At the r²SCAN+rVV10 level, Ag2CdGeTe2Se2 (C2) shows a bulk modulus B of 43 GPa. According to r²SCAN, GdOCl (P4/nmm) has a bulk modulus B of 81 GPa. According to GGA-PBEsol, tetragonal Nb2LaGe2 (I4/mmm) has a bulk modulus B of 124 GPa. At the r²SCAN level, orthorhombic Sn2Ti (Fddd) shows a bulk modulus B of 91 GPa. At the r²SCAN+U level, tetragonal V2PdO6 (P4_2/mnm) shows a bulk modulus B of 249 GPa. At the r²SCAN level, orthorhombic Rh2FeMn3As3 (Amm2) shows a bulk modulus B of 124 GPa. At the r²SCAN level, monoclinic Sc6SbSe3 (P2_1/m) shows a bulk modulus B of 69 GPa. At the r²SCAN level, orthorhombic CuTi2Ge4 (Cmcm) shows a bulk modulus B of 122 GPa. At the r²SCAN level, tetragonal Pd4YCa3 (P4/mmm) shows a bulk modulus B of 65 GPa. According to r²SCAN, orthorhombic Fe2SrOS2 (Pmmn) has a bulk modulus B of 60 GPa. According to r²SCAN, tetragonal AlGaMgS4 (I-4) has a bulk modulus B of 45 GPa. At the r²SCAN+D4 level, rhombohedral Bi4Se2S (R-3m) shows a bulk modulus B of 34 GPa. At the r²SCAN level, Sr5(PO4)3F (P63/m) shows a bulk modulus B of 83 GPa. According to r²SCAN, Lu2PtN2 (I4/mmm) has a bulk modulus B of 181 GPa. At the r²SCAN+rVV10 level, tetragonal CoTa4As (P4/nbm) shows a bulk modulus B of 227 GPa. According to r²SCAN, hexagonal GaBaGe (P6_3/mmc) has a bulk modulus B of 46 GPa. According to GGA-PBEsol, tetragonal Ti3Si (P4_2/n) has a bulk modulus B of 138 GPa. According to r²SCAN+rVV10, Ca2Pd3 (R-3m) has a bulk modulus B of 77 GPa. According to r²SCAN, orthorhombic RhNi5Fe6 (Cmmm) has a bulk modulus B of 195 GPa. According to r²SCAN+U, orthorhombic Mn3Sr4O10 (Cmce) has a bulk modulus B of 116 GPa. At the r²SCAN level, orthorhombic VZn2BiO6 (Pnma) shows a bulk modulus B of 96 GPa. According to r²SCAN, tetragonal SnAl2MgN4 (I-42m) has a bulk modulus B of 171 GPa. According to r²SCAN+D4, tetragonal Hg2CuBS4 (I-4) has a bulk modulus B of 84 GPa. According to r²SCAN+rVV10, monoclinic NbSbO5 (C2/c) has a bulk modulus B of 212 GPa. According to LDA, hexagonal Nb4H3Se2S6 (P6_3/mmc) has a bulk modulus B of 63 GPa. According to r²SCAN+D4, tetragonal ZrLiAs (P4/nmm) has a bulk modulus B of 92 GPa. At the r²SCAN level, hexagonal Rh6LaGe4 (P-6m2) shows a bulk modulus B of 190 GPa. According to r²SCAN, tetragonal LaOF (P4/nmm) has a bulk modulus B of 114 GPa. At the r²SCAN level, orthorhombic Cu4Sc3Si4 (Immm) shows a bulk modulus B of 128 GPa. According to r²SCAN, BaSr3O4 (Pm-3m) has a bulk modulus B of 88 GPa. According to r²SCAN, orthorhombic Al3Sc7 (Immm) has a bulk modulus B of 70 GPa. At the r²SCAN level, tetragonal Mn2BaAs2 (I4/mmm) shows a bulk modulus B of 50 GPa.